DFT results

methylated amorphous SiO2 (a model of SiOCH), with 2.8 Si-CH3 and 1.4 OH per nm², reaction O-H* + SiMe3(OMe) → O-SiMe3* + MeOH (SiMe3(OMe) = methoxytrimethylsilane), 1.45 nm² cell, gas at 10 Pa
functional: transition-state theory on optB88-vdW//r2SCAN+rVV10
remark: not checked against measurements; one patch of a glass that a learned potential made; the slab may have a lower form
Arrhenius activation energy of desorption of the gaseous product (250 °C): 0.42 eV
log10 of the rate constant of desorption of the gaseous product in s⁻¹ (250 °C): 11.9

β-Si₃N₄(0001) with mixed OH/NH termination (6.0 and 6.0 groups per nm², respectively), reaction O-H* + MoO2(acac)2 → O-MoO2(acac)* + Hacac (MoO2(acac)2 = bis(acetylacetonato)dioxomolybdenum), A = 1.50 nm², P = 10 Pa
functional: transition-state theory on r2SCAN+rVV10
remark: not checked against measurements; the slab has a lower form
Arrhenius activation energy of desorption of the gaseous product (250 °C): 0.52 eV
log10 of the prefactor of desorption of the gaseous product in s⁻¹ (250 °C): 17.5
log10 of the rate constant of desorption of the gaseous product in s⁻¹ (250 °C): 12.5